formula, space group, system, functional, remark, semilocal IP [eV], semilocal EA [eV]
NaLi2SF(10-10) surface, "P63/mmc, hexagonal", -, r2SCAN+rVV10, -, 4.66, 0.92
SrTh(BO3)2(010) surface, "Pmn21, orthorhombic", against: GaN, r²SCAN, about 2.1 eV more on a face of like energy, 3.46, -1.71
LaTa3W2MoS12(010) surface, "P21/m, monoclinic", -, r2SCAN+rVV10, -, 2.94, 2.01
Hf2ZrO6(31-1) surface, "P21/c, monoclinic", against: InP, r²SCAN, -, 7.18, 2.86
PbGe3O8(0001) surface, "P-3m1, trigonal", -, r2SCAN+rVV10, about 0.4 eV more on a face of like energy, 6.85, 5.25
GaV5F24, P-1, (001) surface, r2SCAN+rVV10, -, 8.49, 8.32
Li2Mo2O7(100) surface, "Cmc21, orthorhombic", -, r2SCAN+rVV10, -, 8.83, 6.97
RaBa3SrO(O2)4(001) surface, "P4/nmm, tetragonal", -, r²SCAN, -, 4.39, 1.63
InNbMoO7(0001) surface, "P-3, trigonal", -, r2SCAN+rVV10, -, 9.49, 7.13
LiCd2InS4(001) surface, "P2/m, monoclinic", atoms: relaxed in HSE06, r2SCAN+rVV10, -, 6.93, 5.13
Tm7P3S6(2-1-12) surface, "P-31m, trigonal", against: TiO2, r2SCAN+rVV10, 4f levels left out, 4.86, 4.17
La2O2(CO3), C2/c, (31-2) surface, r2SCAN+rVV10, -, 5.61, 1.31
In3P3Se4S8(001) surface, "C2, monoclinic", -, r2SCAN+rVV10, -, 6.59, 4.31
CrSn2O4(PO4)2(001) surface, "P21/c, monoclinic", -, r2SCAN+rVV10, -, 9.16, 6.73
GaAsO4(101) surface, "P2/c, monoclinic", -, r2SCAN+rVV10, -, 8.53, 4.54
Nb4SbO8(PO4)3(001) surface, "P-4, tetragonal", -, r2SCAN+rVV10, -, 9.20, 6.00
LiBa2Mg2Al5N8(01-1) surface, "P-1, triclinic", atoms: as cut, r²SCAN, -, 2.32, -0.60
In(SeO4)(OH), Pnma, (010) surface, r²SCAN, about 1.1 eV more on a face of like energy; the crystal distorts in a learned potential, 8.55, 5.42
Cs8As2Se9(01-1) surface, "P-1, triclinic", -, r2SCAN+rVV10, -, 3.74, 2.11
Lu2MgHfO6(111) surface, "P21/c, monoclinic", against: GaAs, r²SCAN, -, 7.25, 1.65
KLiO(100) surface, "Cmce, orthorhombic", -, r²SCAN, -, 1.74, -1.39
HgInGaS4, I-4, (100) surface, r2SCAN+rVV10, -, 7.00, 5.16
orthorhombic DyAlO3(010) surface, -, against: CdTe, r2SCAN+rVV10, about 0.4 eV less on a face of like energy; 4f levels left out, 7.20, 0.84
KLaTe2, R-3m, (10-14) surface, r2SCAN+rVV10, about 0.5 eV less on a face of like energy, 4.94, 3.02
Cs2NaGaAs2(010) surface, "Ibam, orthorhombic", -, r2SCAN+rVV10, -, 1.71, 0.15
MgMoS4(001) surface, "C2/m, monoclinic", -, r2SCAN+rVV10, -, 6.60, 5.55
Ga2AlS4, P63/mmc, (0001) surface, r2SCAN+rVV10, -, 7.62, 5.85
WTeO6(02-21) surface, "R-3, rhombohedral", -, r2SCAN+rVV10, about 1.3 eV less on a face of like energy, 8.52, 6.00
AlAsS4(100) surface, "P21/c, monoclinic", -, r2SCAN+rVV10, -, 6.42, 4.43
BiZnF7(001) surface, "Imma, orthorhombic", -, r2SCAN+rVV10, a learned potential puts a cut that couldn't be used 0.11 J/m² lower, 9.33, 7.74
Cs2K4SeS2(0001) surface, "P-3m1, trigonal", -, r²SCAN, -, 2.54, 0.07
K4Bi2Si2O7(CO3)2(0001) surface, "R-3m, rhombohedral", against: Si, r2SCAN+rVV10, the crystal distorts in a learned potential, 4.78, 0.84